First-principles data

crystalline germanium (Fd-3m) with 3.4×10²⁰ cm⁻³ of sulfur impurities occupying 0.781% of the lattice sites (periodic array of neutral dopants, at the undoped r2SCAN lattice, no spin-orbit coupling, conduction band edge taken at L) was studied in r2SCAN meta-GGA (remark: not checked against measurements; its carriers are neither clearly free nor bound), where its E_V(doped) − E_V(undoped) with the host cores aligned equals -0.055 eV, its spectral weight retained by the valence band edge equals 96 %, its sulfur character of the valence band edge equals 0.8 %, its ΔE_C on doping (host-core aligned) equals -0.081 eV, its remaining spectral weight at the bottom of the conduction band equals 89 % and its sulfur character of the conduction band edge equals 1.3 %. Within TASK on r2SCAN+rVV10 geometries, ruthenium-doped 2H-MoSe2 (P63/mmc) at a doping level of 6.7×10²⁰ atoms/cm³ (4.17% Mo-site substitution) (bulk layered crystal, periodic array of neutral dopants, at the undoped r2SCAN+rVV10 lattice, site symmetry mm2, no spin-orbit coupling) (remark: not checked against measurements; another form is close in energy, and other methods may prefer it) is found to have an E_V(doped) − E_V(undoped) with the host cores aligned of -0.076 eV, a spectral weight retained by the valence band edge of 87 %, a ruthenium character of the valence band edge of 5.3 %, a ΔE_C on doping (host-core aligned) of -0.020 eV, a remaining spectral weight at the bottom of the conduction band of 70 % and a ruthenium character of the conduction band edge of 1.9 %.